DFT-r2SCAN gives orthorhombic Sc2GaSb (space group #63) a formation energy of -0.89 eV/atom. DFT-PBEsol predicts that Pd7Ni (space group Fm-3m) (spins alternating (111) planes) (remark: doubtful) has a net magnetic moment of 0.00 μB/atom. DFT-PBEsol gives rhombohedral MnIr2In4 (space group #166) (remark: not the ground state; without LO-TO splitting) a highest zone-center phonon frequency of 202 cm-1. DFT-HSE06 predicts that tetragonal Hf2TaNbCr8 (space group #115) has a density of states within about 0.4 eV of the Fermi level of 0.406 states/eV per atom. MACE-MPA-0 (machine-learned potential) gives MnFeCo16 (space group C2/m) a volume of 11.1 Å³/atom. HISS predicts that orthorhombic ScAgSnS4 (space group #74) has a computed smallest direct gap of 1.461 eV. evGW0@r²SCAN gives monoclinic SrGe3Te4 (space group #6) (constrained to the BaGe3Te4 lattice) an onset of strong absorption (10 per μm) of 1.503 eV, a reflectance at 589 nm of 43.32 %, a refractive index at 589 nm of 4.328, an extinction coefficient at 589 nm of 1.469, a refractive index at 193 nm of 1.118 and an extinction coefficient at 193 nm of 2.023. ωB97X gives trigonal H2Ca2O3 (space group #164) (ε_[11-20] = +0.8%, uniaxial) a computed smallest direct gap of 10.36 eV and a median energy of the optical transitions of 16.93 eV. rSCAN gives hexagonal La2Se2HF (space group #187) a mean electron effective mass of 0.43 m_e. r²SCAN+rVV10 gives trigonal CuSnF6 (space group #163) (remark: doubtful: the average over energy may be far from the value at the Fermi level itself, and can even change the other way) a density of states within about 0.4 eV of the Fermi level of 0.332 states/eV per atom. r²SCAN+D3(BJ) gives triclinic C12H10CuN12 (space group #2) (-1.5% (001) biaxial strain) a lattice constant a of 6.161 Å, a lattice constant b of 6.991 Å, a lattice constant c of 9.285 Å, a density of 1.797 g/cm³, a mean distance to the nearest neighbour of 1.168 Å and a shortest distance from H to its first shell of neighbours of 1.009 Å. DFT-PBEsol gives rammelsbergite (NiAs2) (space group #58) (+1.5% (001) biaxial strain) a density of states within about 0.2 eV of the Fermi level of 0.414 states/eV per atom, an energy relative to the unstrained cell of 4.238 meV/atom and a mean in-plane stress, positive in tension of 2.922 GPa. DFT-r2SCAN gives tetragonal BaY2O2 (space group #139) a density of states within about 0.2 eV of the Fermi level of 0.517 states/eV per atom. DFT-r2SCAN predicts that cubic HfFeRhIn (space group #216) has a formation energy of -0.40 eV/atom. DFT-HSE06 gives β-MoSi2 (space group P6222) (+1.6% biaxial strain in the (10-10) plane) a lattice constant c of 6.653 Å, a density of 6.238 g/cm³, a mean distance to the nearest neighbour of 2.574 Å, a shortest distance from Mo to its first shell of neighbours of 2.582 Å, a longest distance from Mo to its first shell of neighbours of 2.690 Å and a strain normal to the (10-10) plane of -0.696 %. In the lab, unstrained MoSi2 (CrSi2 type, P6222) shows a = 4.605, c = 6.56 Å (low-temperature phase). In the lab, unstrained MoSi2 (β, CrSi2 type, P6222) shows a density of 6.32 g/cm³. DFT (LDA) gives WCo2Zn (space group P4/mmm) (-1.6% biaxial strain in the (001) plane) a volume of 11.6 Å³/atom.